Calculated properties

Within r2SCAN+rVV10, lone calcium atom on a free-standing one-layer 1H-MoS2 membrane with a small pore of two neighbouring missing S columns (at its adsorption site) is found to have an atoms-in-molecules (AIM) charge on Ca of 1.51 e, a Hirshfeld spin moment of Ca of 0.00 μ_B, a total spin magnetic moment of 0 μ_B, a shortest Ca-S distance of 2.69 angstrom and a shortest Ca-Mo distance of 3.09 angstrom.
an extra Ca atom in OSG (SiCOH) with a CH3:Si ratio of 1:3 (charge state +1, ground-state site in each structural model, averaged over models) was studied in r²SCAN (remark: the glass is a bond-switching model), where its atoms-in-molecules (AIM) charge on Ca equals 1.50 e and its total spin magnetic moment equals 1 μ_B.
A Na_Ca center in CaF2 in No. 225 (charge -1, atom: Ca with 8 F at 2.30 to 2.38 Å, 3.8 Å from the defect) was studied in r²SCAN, where its ground-state Bader charge of Ca equals 1.69 e and its shift in the QTAIM atomic charge of Ca from its value in the defect-free crystal equals 0.00 e.
Within r²SCAN, an extra Ca atom in amorphous fluorosilicate glass (SiOF) with 7% F (charge state +2, ground-state site in each structural model, averaged over models) (remark: the glass is a bond-switching model) is found to have an atoms-in-molecules (AIM) charge on Ca of 1.73 e and a total spin magnetic moment of 0 μ_B.